DFT results

crystal & space group & method & ionisation energy calculated with HSE06 [eV] & EA (HSE06) [eV] \\
\hline
Si2Te3(001) & C2 & HSE06, as a correction to r2SCAN & 5.55 & 3.66 \\